DFT results

compound; case; theory; remark; result
bare NiAl(110); ordered monolayer of the alcohol C18H38O (R-OH → RO* + ½ H2, R = octadecyl), 3.46 molecules per nm², 2 per cell; rev-vdW-DF2; -; "gauche defect count of the molecular tails 0 per cell; ⟨N_bonds⟩ (molecule–surface) 2.5 per molecule; mean bonding distance between oxygen in the molecule and aluminum in the surface 1.96 Å; distance from the adsorbed molecule's O to the surface Ni it is bonded to 2.22 Å"
bare β-Ga2O3(010); ordered monolayer of the thiol C18H38S (R-SH → RS* + H*, R = octadecyl, H* on a surface anion), 2.91 molecules per nm², 2 per cell; rev-vdW-DF2; -; "gauche defect count of the molecular tails 0 per cell; ⟨N_bonds⟩ (molecule–surface) 1.5 per molecule; mean bonding distance between sulfur in the molecule and gallium in the surface 2.33 Å"
bare RuAl(110); ordered monolayer of the sulfonic acid C10H5F17O3S (R-SO3H → RSO3* + ½ H2, R = 1H,1H,2H,2H-perfluorodecyl), 3.19 molecules per nm², 2 per cell; rev-vdW-DF2; r2SCAN+rVV10's magnetism here may be an artefact; "gauche defect count of the molecular tails 0 per cell; ⟨N_bonds⟩ (molecule–surface) 2.5 per molecule; mean bonding distance between oxygen in the molecule and ruthenium in the surface 2.21 Å; distance from the adsorbed molecule's O to the surface Al it is bonded to 2.00 Å"
bare Pd(111) surface; ordered monolayer of the carboxylic acid C5H10O2 (R-COOH → RCOO* + ½ H2, R = butyl), 4.36 molecules per nm², 2 per cell; rev-vdW-DF2; r2SCAN+rVV10's magnetism here may be an artefact; "gauche defect count of the molecular tails 0 per cell; ⟨N_bonds⟩ (molecule–surface) 2 per molecule; mean bonding distance between oxygen in the molecule and palladium in the surface 2.10 Å"